DFT results

With HSE06 + transition-state theory with a kT/h prefactor, we obtain for dangling bond on a germanium atom with two Ge and one O nearest neighbors, in the vicinity of the GeO2/Ge(001) interface (0.9 Å into the Ge from interface 1, total charge -1, reaction: Ge-H + H in a bond of the channel → bare Ge + H2) (remark: one path at one site in one model; the bonds that change differ from those named; not checked against measurements) a log₁₀ of the forward reaction rate (s⁻¹) including zero-point energy at 125 °C of 3.8, a log₁₀ of the forward reaction rate (s⁻¹) including zero-point energy at 400 °C of 7.7, a log10 of the backward rate constant in s⁻¹, including ZPE correction, at 125 °C of -0.8 and a log10 of the backward rate constant in s⁻¹, including ZPE correction, at 400 °C of 5.0.
With rev-vdW-DF2//r²SCAN+rVV10, we obtain for the reaction O-TaCl4* + NH3 → O-TaCl3(NH2)* + HCl (co-reactant's ligand exchange; following O-H* + TaCl5 → O-TaCl4* + HCl; the grafted Ta is bonded to one O and one OH of the surface) on α-cristobalite SiO2(101) with single silanols (one OH per surface Si) at 4.9 per nm² (in-plane supercell area 1.63 nm²) (remark: r2SCAN+rVV10 missed its lab check on barriers) an Ea from the adsorbed state of 1.48 eV, a relative energy of the transition state (zero = separated reactants) of 0.08 eV, a reverse barrier from the adsorbed products of 0.03 eV and an overall activation energy, largest rise from any state to a later one, with desorption included of 1.81 eV.
Calculations on the point defect V_Al in Ni2Al3 (P-3m1) (crystallographic position 2d, occupied by Al in the ideal crystal) with r²SCAN + defect scattering theory (remark: not checked against measurements) yield an orientationally averaged specific residual resistivity (dilute limit) of 16.3 μΩ cm per at.%, an a-axis residual resistivity per atomic percent in the dilute limit of 10.7 μΩ cm per at.% and a Δρ0,c per at.% in the dilute limit of 27.4 μΩ cm per at.%.
Calculations on a Ga atom (bonded to 3 C, and to O of the surface) of intact adsorbed GaMe3 on F-terminated amorphous Al2O3 (7.2 F nm⁻²) (adsorbate coverage of 0.90 per nm²) with r²SCAN ΔSCF on r²SCAN+rVV10 geometries (remark: not checked against measurements; one small patch, and a learned potential made the glass; the surface is metastable, as it has a lower form; at best metastable, as a reacted form is lower; a bond of the surface opens) yield a Ga 2p3/2 core-level shift with respect to Ga bound to 3 C in gaseous Ga(CH3)3 of 0.90 eV, an initial-state part of the Ga 2p3/2 shift (relative to Ga bonded to 3 C in gaseous GaMe3) of 1.78 eV and a final-state (screening) part of the Ga 2p3/2 shift (relative to Ga bonded to 3 C in gaseous GaMe3) of -0.88 eV.
Calculations on the gas-phase dissociative electron attachment e⁻ + SnMe3F → SnMe3⁻ + F with r²SCAN-D4//ωB97X-D3(BJ) (remark: not checked against measurements) yield a 0 K thermochemical limit for the reaction of 3.77 eV.
With r²SCAN on r²SCAN+rVV10 geometries, we obtain for reacted MoOCl4 (split into Cl3MoO (on Ni and Si) and Cl (on Si)) on clean (010)-oriented NiSi surface (Pnma convention, b shorter than a and c) (adsorbate coverage of 0.89 per nm²) (remark: the thin slab distorts; the surface is metastable, as it has a lower form; other products may be lower) a work function Φ of the adsorbate/substrate system of 5.42 eV.
Calculations on the reaction Si-C + H2 → Si-H + H-C of one molecule with one Si-C bond in a-SiC:H (42 at.% H, Si40C44H60) (attack at Si in 4-fold C coordination, breaking a typical 1.88 Å bond to C, which has 2 H and 2 Si nearest neighbors and bond angles of 107°, 108° and 111° with that bond) with r²SCAN+rVV10 (remark: the glass is a bond-switching model) yield a calculated Eg(Γ) before the molecule arrives of 2.92 eV, a calculated Γ-point electronic gap of the cell in the initial state (molecule in place, not yet reacted) of 2.92 eV, a calculated supercell bandgap at the Γ point in the transition state of 2.92 eV and a calculated Γ–Γ gap of the periodic cell in the product configuration of 2.97 eV.
Calculations on Rh(hfac) adsorbed on Rh(111) (hfac: hexafluoroacetylacetonate) with RPBE//rev-vdW-DF2 (remark: the same calculation in rev-vdW-DF2 missed its lab check) yield a formation energy (reference states: Rh(s), H2O(g), CH4(g), HF(g), H2(g)) of 13.01 eV.
With rev-vdW-DF2//r²SCAN+rVV10, we obtain for the reaction [C4H10O3P]H* + Hf(OtBu)4 → [C4H10O3P]Hf(OtBu)3* + tBuOH (Hf(OtBu)4 = tetrakis(tert-butoxo)hafnium) at a full inhibitor layer of butylphosphonic acid (bound by BuPO3H2 + OH* → PC4H10O3* + H2O; 3.3 per nm²) on amorphous HfO2 with 6.7×10¹⁴ OH/cm² (in-plane cell area 1.19 nm²) (remark: not checked against measurements; one patch of a glass that a learned potential made) a ΔETS (vs. separated reactants) of 0.66 eV, a ΔE_rxn (separated reactants → adsorbed products) of 0.53 eV and an energy of the separated products relative to the separated reactants of 0.74 eV.
Calculations on NH3 adsorbed on fluorinated monoclinic ZrO2(-111), with 18.0 F per nm² (coverage 0.75 per nm², intact) with ωB97M-V//r²SCAN+rVV10 (remark: not checked against measurements; the surface is metastable, as it has a lower form; a bond of the surface opens) yield a binding energy to the surface (negative if bound) of -1.37 eV.
With RPBE//r²SCAN+rVV10, we obtain for the reaction C6H18NSi2* + H2O → SiMe3(NHSiMe3) + OH* at a full inhibitor layer of hexamethyldisilazane (bound by SiMe3(NHSiMe3) → Si2C6H18N* + ½ H2; 2.0 per nm²) on bare W(110) surface (in-plane cell area 1.48 nm²) (remark: r2SCAN+rVV10 missed its lab check on layers' densities and losses; a higher saddle may lie on the way; some of the layer's molecules broke further as it was packed) a ΔETS (vs. separated reactants) of -0.15 eV.
Calculations on a vacancy of As in CuAu-I ordered InGaAs2 (P-4m2) (In and Ga in alternate (001) planes (the real alloy is mostly random), charge +1, atom: In with 3 As at 2.68 to 2.75 Å and 1 In at 3.04 Å, 2.1 Å from the defect) with PBEsol ΔSCF on r²SCAN geometries (remark: such values missed their lab check, which had only other elements; one k-point can split like atoms by about 0.3 eV; less sure, as charge may have moved towards the hole) yield an In 3d core-level binding energy shift from the defect-free crystal of 0.11 eV.
Calculations on a H_i-B_Ge pair in diamond-cubic germanium (Fd-3m) (at the measured lattice, charge 0, C3v symmetry, local vibrational mode: the 4th highest of 4, a bend or wag of H across its bond to B, 2-fold degenerate) with r2SCAN yield a harmonic vibrational wavenumber of 488 1/cm, a harmonic vibrational frequency of the deuterated defect (H → D) of 354 1/cm and a harmonic LVM frequency for ¹⁰B instead of ¹¹B at the defect B site of 489 1/cm.
Calculations on the reaction RuO4 → RuO3* + O* at a full inhibitor layer of (dimethylamino)dimethyl(octyl)silane (bound by SiMe2(nOct)(NMe2) → SiC12H28N* + ½ H2; 1.3 per nm²) on bare Cu(111) surface (cell footprint 1.48 nm², gas pressure set to 10 Pa) with transition-state theory on optB88-vdW//r²SCAN+rVV10 (remark: not checked against measurements; with estimated vibrations) yield an Arrhenius parameter Ea for the rate constant from the adsorbed state at 250 °C of 0.88 eV, a common logarithm of the forward reaction rate coefficient (per second, from the adsorbed state) at 250 °C of 4.7, a base-10 logarithm of the reverse rate coefficient in s⁻¹ at 250 °C of 12.4 and a log10(r_fwd / s⁻¹) per site at 250 °C, reverse reaction neglected of 4.1.
With r2SCAN, we obtain for AlN (aluminum nitride) (P63mc) (B4 phase, fixed isotropic pressure 4 GPa, tensile axis [2-1-10], all other stresses relaxed, hydrostatic state as the reference for stress and strain) a lowest phonon frequency at 15% tensile strain (small-supercell wavevectors, translational modes excluded, negative if imaginary) of 5.28 THz.
Calculations on the reaction SiClF3* → SiF3* + Cl* on Si-terminated tetragonal WSi2(112) with harmonic transition-state theory on RPBE//rev-vdW-DF2 yield a log10 of the reverse rate constant in s⁻¹ at 300 °C, per site at unit coverages of -4.6 and a log10 of the reaction probability per gas-surface collision at 300 °C of -11.1.
Calculations on GaAs (gallium arsenide) (F-43m) (uniaxial tension along [111] superimposed on a constant hydrostatic pressure of 8 GPa, other stress components relaxed, stress and strain relative to the hydrostatic state) with r2SCAN yield a strain enthalpy at 1% tensile strain of 1.1 meV/atom, a strain enthalpy at 2.5% tensile strain of 6.6 meV/atom, a strain enthalpy at 5% tensile strain of 26.2 meV/atom, a strain enthalpy at 7.5% tensile strain of 58.0 meV/atom, a strain enthalpy at 10% tensile strain of 100.4 meV/atom and a strain enthalpy at 12.5% tensile strain of 152.4 meV/atom.
Calculations on the aqueous conversion of [Co(C2H4NO2)(H2O)4]⁺ (octahedral, quartet, ligand bound by 1 amine N and 1 carboxyl O) to [Co(C2H4NO2)(H2O)3]⁺ (trigonal bipyramidal, quartet, ligand bound by 1 amine N and 1 carboxyl O) (balanced by liquid water; ligand, in any protonation state: glycinate) with r²SCAN-D4/SMD//B3LYP-D4 with no outer waters (remark: not checked against measurements) yield a standard-state Gibbs free energy change (25 °C) of 17.6 kJ mol⁻¹.
With r2SCAN, we obtain for a suspended (111)-oriented film, 1.77 nm in thickness, of RuSi (ruthenium monosilicide) (Pm-3m) (21-atomic-layer slab, Si termination on both surfaces, 300 K, current ∥ [1-21]) (remark: not checked against measurements) a G_ball/W of 9.34 G₀/nm, a ballistic conductance per unit cross-sectional area of 0.409 ×10¹⁵ S/m², a ratio of ballistic conductance per cross-sectional area to that of the bulk of 0.944 and a fraction of bulk conductivity at the same constant scattering time of 0.701.
With CCSD(T) with measured sublimation enthalpies and rev-vdW-DF2's formation energy of the solid, we obtain for the reaction of gaseous MoCl4 with 12 SiHCl3(g) to give solid MoSi2, 10 SiCl4(g) and 6 H2(g) a reaction enthalpy ΔH at T = 298 K of -5.29 eV.
With rev-vdW-DF2, we obtain for CH2CHCHC adsorbed on the Al/Ir-terminated IrAl(110) surface (remark: this method missed its lab check) a ΔE_form (ref. CH4(g) and H2(g)) of 4.20 eV.
Calculations on 3C-SiC (space group F-43m) doped with 3.0×10²¹ cm⁻³ Al occupying 6.25% of the Si sites (host at its undoped r2SCAN lattice constants, with an ordered array of neutral impurities) with r2SCAN (remark: not checked against measurements) yield a mean normal strain (εxx + εyy + εzz)/3 on freeing the cell of 0.350 %, a Δa/a per unit doping concentration of 1.16 Å^3 and a calculated bandgap shift caused solely by the dopants' lattice strain of 0.007 eV.
With r²SCAN+rVV10, we obtain for the reaction N-H* + Si3H8 → N-SiH2(SiH3)* + SiH4 on amorphous Si3N4 with 4.3 NH2 and 4.3 NH per 100 Å² of surface (in-plane cell area 1.16 nm²) (remark: this method missed its lab check on barriers; its edge-sharing tetrahedra may be unusually reactive; one patch of a glass that a learned potential made; other bonds change too; the saddle may be that of another motion; the slab has a lower form) an activation barrier relative to the adsorbed state of 1.28 eV and a ΔETS (vs. separated reactants) of 0.68 eV.
With r2SCAN, we obtain for Mo (bcc) sigma-5 (310)[001] symmetric tilt boundary containing Zr (solute at the most compressed Mo site of the GB, 1 atom per 0.78 nm²) (remark: this method missed its lab check) an E_seg vs. substitutional solute in bulk Mo (E_seg < 0: segregation favored) of 0.07 eV.
With LAK on r²SCAN geometries, we obtain for a Zn atom (neighbours O at 1.98, 2.00 and 2.06 Å; H at 1.67 Å; nearest metal Zn at 2.88 Å; 1.67 Å from the defect) at an O vacancy holding one H (charge -1; as H on metal; the missing O was bonded to 1 Ga and 2 Zn; nearest metals Zn at 1.8 Å, Zn at 2.1 Å, Zn at 2.7 Å, Zn at 2.7 Å and Ga at 2.9 Å) in amorphous gallium zinc oxide with an atomic Ga:Zn ratio of 1:5 (remark: such values missed their lab check; a learned potential made the glass; metals trap two of the electrons, and in HSE06 such forms are almost never as stable as charge +1) a ⁶⁷Zn C_Q of 11.0 MHz and a quadrupole asymmetry parameter η of 0.67.
Calculations on the point defect Cr_Mg in periclase (magnesium oxide) (most favourable atomic arrangement for each defect charge) with r2SCAN (remark: not checked against measurements) yield a V_rel (q = +1, EF = VBM) of -0.8 Å^3 and an Ω_rel for q = +1 with EF at the conduction-band minimum of 9.0 Å^3.
With HSE06, we obtain for interstitial C next to interstitial H in diamond cubic Si (Fd-3m) (charge 0, spin 1/2, about C1 symmetry, nucleus: Si with 1 C at 1.91 Å and 3 Si at 2.32 to 2.44 Å, 2.77 Å from the atom with the most spin) a Voronoi spin population of the atom of 0.022 electrons, a local s-channel spin population (PAW-sphere projection) of 0.004 electrons, a p-projected spin magnetization within the atom's PAW sphere of -0.002 electrons and a d contribution to the site's PAW-sphere spin magnetisation of 0.005 electrons.
With HSE06 on r²SCAN geometries, we obtain for an O atom (bonded to 2 Ga and 1 Zn; 3.70 Å from the defect) at interstitial H (charge +1; as a hydroxyl; nearest metals Zn at 2.5 Å, In at 2.5 Å, Ga at 2.5 Å, Zn at 2.6 Å and In at 2.7 Å) in In-Ga-Zn oxide (amorphous, 1:3:2 metal atomic ratio) (remark: such values missed their lab check; a learned potential made the glass) a ¹⁷O quadrupolar coupling constant C_Q of 5.49 MHz.
With scalar-relativistic LDA, we obtain for an isolated Re⁰–Pt⁰ atom pair (lowest-energy state found, classical scattering from the repulsive branch, as a function of c.m. collision energy) (remark: not checked against measurements) a transport cross-section σtr at E = 100 eV of 5.23 Å², a transport cross-section σtr at E = 300 eV of 3.62 Å², a transport cross-section σtr at E = 1000 eV of 2.21 Å² and a transport cross-section σtr at E = 3000 eV of 1.30 Å².
With LAK on r²SCAN geometries, we obtain for a Ga atom (bonded to 4 O; 2.89 Å from the defect) at an O vacancy (charge +2; the missing O was bonded to 1 In, 1 Ga and 1 Zn; nearest metals Zn at 2.0 Å, In at 2.3 Å, Ga at 2.9 Å, Zn at 3.2 Å and Ga at 3.3 Å) in low-density amorphous InGaZnO4 (4.75 g/cm³) (remark: such values missed their lab check; a learned potential made the glass) a ⁷¹Ga quadrupolar coupling constant C_Q of 25.3 MHz.
Calculations on the second transition state in the aqueous oxidation of the Ge-Si bond of Ge(OH)2F-SiH3 (a cluster model of SiGe) by peracetic acid (3 further explicit waters, etchant at 1 mol/L, multistep oxidation; at this point: Si-O forms, Ge-Si breaks, O-O breaks and H transfer) with ωB97M-V/SMD//B3LYP-D4 yield a WBI of the Ge–Si bond to the leaving group of 0.91, an intrinsic atomic orbital partial charge on the central germanium atom of 1.36 e and a q_IAO(leaving Si) of 0.49 e.
With optB88-vdW//rev-vdW-DF2, we obtain for the surface reaction SiCl3CH2CHCH2* → SiCl2CH2CHCH2* + Cl* on the Ni-terminated δ-Ni2Si(100) surface (axes b < a < c) (remark: not checked against measurements) a ΔrE for separately adsorbed species of -1.11 eV.